First-principles data

When the second transition state in the aqueous oxidation of the Si-H bond of Si(OSiH3)(SiH3)(OH)-H (a cluster model of silicon with oxygen) by peracetic acid (3 further explicit waters, etchant at 1 mol/L, multistep oxidation; at this point: H-O forms, Si-H breaks, O-O breaks and H transfer) is calculated with B3LYP-D4/C-PCM, the distance between the central Si and the leaving H is 1.579 Å and the abs(ν<sub>imag</sub>) is 485 1/cm.
We ran B3LYP-D4/C-PCM on the second transition state in the aqueous oxidation of the Si-H bond of Si(OSiH3)3-H (a cluster model of silicon's native oxide) by H2O2 with H3O⁺ (3 further explicit waters, etchant at 1 mol/L, its parts already together, multistep oxidation; at this point: H-O forms, Si-H breaks, O-O breaks and 2 H transfers) and found that its distance between the central Si and the leaving H is 1.566 Å and its abs(ν<sub>imag</sub>) is 480 1/cm.
We ran B3LYP-D4/C-PCM on the first transition state in the aqueous oxidation of the Si-H bond of Si(OH)F2-H by H2O2 (3 further explicit waters, etchant at 1 mol/L, multistep oxidation; at this point: Si-O forms and H transfer) and found that its distance between the central Si and the leaving H is 1.457 Å, its abs(ν<sub>imag</sub>) is 111 1/cm, its length of the partially formed Si-O bond is 2.302 Å and its angle between the forming bond and the leaving-group bond is 76 °.
When gaseous SiH2(OH)2 (name: dihydroxysilane) is calculated with ωB97X-D3(BJ), the distance from the silicon centre to a ligand hydrogen atom is 1.479 Å, the distance from the silicon centre to a ligand oxygen atom is 1.646 Å, the H-Si-H bond angle is 113 °, the narrowest H–Si–O angle is 104 °, the θ<sub>max</sub>(H–Si–O) is 111 ° and the O-Si-O bond angle is 113 °.
When the transition state in the aqueous cleavage of the Si-H bond of Si(BH3⁻)(SiH3)(OH)-H (a cluster model of silicon with boron) by water (3 further explicit waters, in pure water, direct path with no adduct; at this point: Si-O forms, Si-H breaks and 3 H transfers) is calculated with B3LYP-D4/C-PCM, the distance between the central Si and the leaving H is 2.051 Å, the abs(ν<sub>imag</sub>) is 400 1/cm, the length of the partially formed Si-O bond is 1.758 Å and the angle between the forming bond and the leaving-group bond is 81 °.
We ran B3LYP-D4/C-PCM on the third transition state in the aqueous oxidation of the Si-H bond of Si(SiH3)(NH2)(OH)-H (a cluster model of silicon with nitrogen) by H2O2 (3 further explicit waters, etchant at 1 mol/L, multistep oxidation; at this point: H-O forms, Si-H breaks, O-O breaks and 2 H transfers) and found that its distance between the central Si and the leaving H is 1.616 Å and its abs(ν<sub>imag</sub>) is 708 1/cm.
We ran B3LYP-D4/C-PCM on aqueous Si(OH)-H on an edge of a ten-atom cage cut from silicon and capped with H, as on a (100) face (before any attack on the bond shown by the dash) and found that its distance between the central Si and the leaving H is 1.492 Å.
When the third transition state in the aqueous oxidation of the Si-H bond of Si(OH)F2-H by peracetic acid (3 further explicit waters, etchant at 1 mol/L, multistep oxidation; at this point: Si-O forms) is calculated with B3LYP-D4/C-PCM, the distance between the central Si and the leaving H is 1.467 Å, the abs(ν<sub>imag</sub>) is 82 1/cm, the length of the partially formed Si-O bond is 2.595 Å and the angle between the forming bond and the leaving-group bond is 77 °.
We ran ωB97X-D3(BJ) on the gas-phase formation of SiCl(CH<sub>3</sub>)<sub>3</sub> and H<sub>2</sub> from SiH(CH<sub>3</sub>)<sub>3</sub> and HCl by protonolysis and found that its d(Si-H) for the reacting bond of reactant 1 is 1.49 Å, its MBO(Si–H) for the reacting bond in the first reactant is 0.94, its Hirshfeld partial charge on the Si atom of the first reactant is 0.36 e, its reacting H-Cl bond distance in reactant 2 is 1.28 Å and its Mayer bond index for the H-Cl bond that reacts in the second reactant is 0.99.
We ran B3LYP-D4/C-PCM on the second transition state in the aqueous cleavage of the Si-H bond of Si(SiH3)3-H (a cluster model of silicon) by HO2⁻ (keeping its O-O bond) (3 further explicit waters, etchant at 1 mol/L, associative path; at this point: Si-H breaks and H transfer) and found that its distance between the central Si and the leaving H is 1.975 Å and its abs(ν<sub>imag</sub>) is 987 1/cm.
We ran ωB97X-D3(BJ) on the gas-phase reaction SiCl3(CH2CH2CH3) + SiH(OSiH3)3 → SiHCl2(CH2CH2CH3) + SiCl(OSiH3)3 (second reactant: a molecular model of a hydride; surface modeled: silica) and found that its Si-H distance (new bond, first product) is 1.48 Å, its Si–H Mayer bond order in the first product (new bond) is 0.95, its partial atomic charge (Hirshfeld) on Si in product 1 is 0.36 e, its newly formed Si–Cl bond distance in product 2 is 2.06 Å, its Si–Cl Mayer bond order in the second product (new bond) is 1.12 and its q(Si) (Hirshfeld, reaction site, second product) is 0.57 e.
When the intermediate in the aqueous cleavage of the Si-H bond of SiH2(SiH3)-H (a cluster model of silicon) by F⁻ (3 further explicit waters, etchant at 1 mol/L, associative path; at this point: adduct) is calculated with B3LYP-D4/C-PCM, the distance between the central Si and the leaving H is 1.561 Å, the Si–F bond distance (new bond) is 1.914 Å and the ∠(new ligand–central atom–leaving group) is 179 °.
When gaseous SiH(SH)⁺ (doublet, cation of: hydrido(sulfanyl)silicon) is calculated with ωB97X-D3(BJ), the distance from the silicon centre to a ligand hydrogen atom is 1.488 Å, the internuclear separation R(Si–S) is 2.026 Å and the angle between the Si–H and Si–S bonds is 116 °.
We ran ωB97X-D3(BJ) on the Pt(CH<sub>3</sub>)<sub>2</sub>···SiH<sub>2</sub>Cl<sub>2</sub> precursor complex on the gas-phase oxidative-addition pathway to PtH(SiHCl<sub>2</sub>)(CH<sub>3</sub>)<sub>2</sub> (singlet state) and found that its Si–H distance (bond broken in the reaction) is 1.48 Å, its Si–H Mayer BO (bond cleaved in the reaction) is 0.93, its Pt–Si distance (bond formed in the reaction) is 2.41 Å, its platinum-silicon bond order from Mayer analysis for the bond that the reaction forms is 0.58, its Pt–H distance (bond formed in the reaction) is 2.96 Å and its platinum-hydrogen bond order from Mayer analysis for the bond that the reaction forms is 0.00.
When the gas-phase ligand exchange SiH2I2 + SiH3N(CH3)2 → SiHI2N(CH3)2 + SiH4 is calculated with ωB97X-D3(BJ), the d(Si-H) for the reacting bond of reactant 1 is 1.48 Å, the MBO(Si–H) for the reacting bond in the first reactant is 0.94, the Hirshfeld partial charge on the Si atom of the first reactant is 0.24 e, the reacting Si-N bond distance in reactant 2 is 1.72 Å, the Mayer bond index for the Si-N bond that reacts in the second reactant is 1.11 and the Si Hirshfeld charge (reactant 2) is 0.34 e.
We ran ωB97X-D3(BJ) on a reaction intermediate of Ru(CH<sub>2</sub>CHCHCH<sub>2</sub>)(CO)<sub>2</sub> + SiH<sub>2</sub>Cl<sub>2</sub> → RuH(CH<sub>2</sub>CHCHCH<sub>2</sub>)(SiHCl<sub>2</sub>)(CO)<sub>2</sub> (oxidative addition, gas phase) (singlet, both breaking and forming bonds present) and found that its Si–H distance (bond broken in the reaction) is 1.96 Å, its Si–H Mayer BO (bond cleaved in the reaction) is 0.28, its Ru–Si distance (bond formed in the reaction) is 2.35 Å, its ruthenium-silicon bond order from Mayer analysis for the bond that the reaction forms is 0.80, its Ru–H distance (bond formed in the reaction) is 1.63 Å and its ruthenium-hydrogen bond order from Mayer analysis for the bond that the reaction forms is 0.61.